monoclinic BiSn3Ni4 in Cm
functional: DFT (PBEsol)
avg. NN distance at the Bi site (6 neighbors): 2.644 Å

tetragonal CSe2 in P42/mnm, at 3 GPa
functional: r2SCAN+D3(BJ)
remark: doubtful
hole effective mass mh* harmonically averaged over directions: 0.538 m₀

tetragonal AlCo4Ni3 in P4/mmm
functional: MS0
E_f: -0.25 eV per atom

tetragonal AlCdAg6 in P4/mmm
functional: r2SCAN+SOC
N(E) within ~0.2 eV of EF: 0.293 states/eV per atom

tetragonal Au2SrO2 in I41/amd
functional: LDA+U
calculated E_gap: 1.56 eV

Sc3Pd2Zn3Ga in P-6
functional: r2SCAN+SOC
remark: doubtful
N(E) within ~0.2 eV of EF: 0.555 states/eV per atom

tetragonal Au2BaF12 in P-4m2
functional: PET-MAD-S 1.6+D3(BJ) (machine-learned potential)
volume: 16.9 Å3/atom

orthorhombic MnCa2Se3 in Cmcm, spins ferromagnetic
functional: BLYP
largest atomic spin magnetic moment: 4.205 Bohr magnetons

orthorhombic GaPdLaSi in Cmcm
functional: HSE06 hybrid DFT
volume: 20.5 Å3/atom

Ir3CuAl3 in R3m
functional: DFT (PBEsol)
E_f: -0.18 eV per atom

LaCd2SiN in Cmcm
functional: DFT (PBEsol)
reflectance (589 nm): 51.87 %
index of refraction at 589 nm: 3.632
extinction coefficient at 589 nm: 2.954
index of refraction at 193 nm: 1.069
extinction coefficient at 193 nm: 1.764

monoclinic AlPd2Ni3 in C2/m
functional: r2SCAN meta-GGA
avg. NN distance at the Pd site (14 neighbors): 2.700 Å

tetragonal Ta2BaK2O7 in I4/mmm, on the lattice of K2SrTa2O7
functional: HLE17
hole effective mass mh* harmonically averaged over directions: 1.993 m₀

monoclinic GaAgMg2SeO3 in Cm
functional: DFT-LDA
calculated E_gap: 0.59 eV

tetragonal Al4Mn2Sc in I4/mmm, on the lattice of ScMn2Ga4
functional: DFT (PBEsol)
N(E) within ~0.2 eV of EF: 0.531 states/eV per atom
spin polarization ratio near the Fermi energy: -7.59 %
Voigt–Reuss–Hill shear modulus: 79.05 GPa
Young's modulus (Voigt–Reuss–Hill average): 196.6 GPa
elastic modulus C11: 218.2 GPa
elastic modulus C12: 128.0 GPa

monoclinic Sc2Ba2O5 in C2/m, on the lattice of Sr2Sc2O5
functional: DFT (PBEsol)
average electron effective mass: 0.75 m₀